DFT results

* dissociative electron ionisation of an isolated ZrCl₂Br molecule into ZrCl₂⁺, atomic bromine and 2 outgoing electrons: r2SCAN-D4//ωB97X-D3(BJ) (remark: not checked against measurements) 0 K thermochemical threshold energy 11.85 eV
* atomic Si on the Al-terminated θ-CuAl2(001) surface, 1.4 Si/nm², most stable site: rev-vdW-DF2 frequency ν of the softest of the three localized Si modes with the host held fixed 203 1/cm, middle of three vibrational eigenfrequencies with only the Si atom free to move 205 1/cm, highest of three vibrational eigenfrequencies with only the Si atom free to move 239 1/cm